First-principles data

Compound	Symmetry	Case	Functional	Result
hexagonal Sc3RuGa3Si2	P-62m	Ru-99 Moessbauer spectrometry	r2SCAN	δ(Ru) relative to metallic Ru -0.33 mm/s; quadrupole coupling eQV_zz at the Ru site 0.25 mm/s; electric field gradient Vzz at Ru 3.28 ×10²¹ V/m²; Ru-site field-gradient asymmetry parameter 0.00
tetragonal RuSe	P4/nmm	Ru-99 Moessbauer spectrometry	r²SCAN+rVV10	δ(Ru) relative to metallic Ru -0.56 mm/s; quadrupole coupling eQV_zz at the Ru site 0.28 mm/s; electric field gradient Vzz at Ru 3.65 ×10²¹ V/m²; Ru-site field-gradient asymmetry parameter 0.00
tetragonal LaRuAs2	I4/mmm	Ru-99 Moessbauer spectrometry	r2SCAN	δ(Ru) relative to metallic Ru -0.52 mm/s; quadrupole coupling eQV_zz at the Ru site 0.26 mm/s; electric field gradient Vzz at Ru 3.42 ×10²¹ V/m²; Ru-site field-gradient asymmetry parameter 0.00
monoclinic LiAc2RuO6	C2/m	Ru-99 Moessbauer spectrometry	r2SCAN	δ(Ru) relative to metallic Ru 0.11 mm/s; quadrupole coupling eQV_zz at the Ru site 0.05 mm/s; electric field gradient Vzz at Ru 0.61 ×10²¹ V/m²; Ru-site field-gradient asymmetry parameter 0.67
tetragonal Er2Mg2Ru	I4/mmm	Ru-99 Moessbauer spectrometry	r2SCAN	δ(Ru) relative to metallic Ru -0.05 mm/s; quadrupole coupling eQV_zz at the Ru site 0.45 mm/s; electric field gradient Vzz at Ru 5.83 ×10²¹ V/m²; Ru-site field-gradient asymmetry parameter 0.00
cubic V6CrRu	Pm-3	Ru-99 Moessbauer spectrometry	r2SCAN	δ(Ru) relative to metallic Ru 0.36 mm/s; quadrupole coupling eQV_zz at the Ru site 0.05 mm/s; electric field gradient Vzz at Ru 0.60 ×10²¹ V/m²; Ru-site field-gradient asymmetry parameter 0.49
Ra2CdRuO6	Fm-3m	99Ru Mössbauer spectrum	r2SCAN	δ(Ru) relative to metallic Ru 0.25 mm/s; quadrupole coupling eQV_zz at the Ru site -0.54 mm/s; electric field gradient Vzz at Ru -6.91 ×10²¹ V/m²; Ru-site field-gradient asymmetry parameter 0.00
tetragonal RuZnSi4	I4/mcm	Ru-99 Moessbauer spectrometry	r2SCAN	δ(Ru) relative to metallic Ru -0.26 mm/s; quadrupole coupling eQV_zz at the Ru site 0.08 mm/s; electric field gradient Vzz at Ru 1.08 ×10²¹ V/m²; Ru-site field-gradient asymmetry parameter 0.00
orthorhombic Y6RuIr5	Immm	Ru-99 Moessbauer spectrometry	r2SCAN	δ(Ru) relative to metallic Ru -0.29 mm/s; quadrupole coupling eQV_zz at the Ru site -0.07 mm/s; electric field gradient Vzz at Ru -0.89 ×10²¹ V/m²; Ru-site field-gradient asymmetry parameter 0.21
MnNiRuGe	F-43m	99Ru Mössbauer spectrum	r2SCAN	δ(Ru) relative to metallic Ru -0.42 mm/s; quadrupole coupling eQV_zz at the Ru site 0.00 mm/s
orthorhombic LaNiRu	Imma	Ru-99 Moessbauer spectrometry	r2SCAN	δ(Ru) relative to metallic Ru 0.10 mm/s; quadrupole coupling eQV_zz at the Ru site -0.62 mm/s; electric field gradient Vzz at Ru -7.95 ×10²¹ V/m²; Ru-site field-gradient asymmetry parameter 0.69
trigonal VFeRu	P-3m1	Ru-99 Moessbauer spectrometry	r2SCAN	δ(Ru) relative to metallic Ru 0.12 mm/s; quadrupole coupling eQV_zz at the Ru site 0.19 mm/s; electric field gradient Vzz at Ru 2.50 ×10²¹ V/m²; Ru-site field-gradient asymmetry parameter 0.00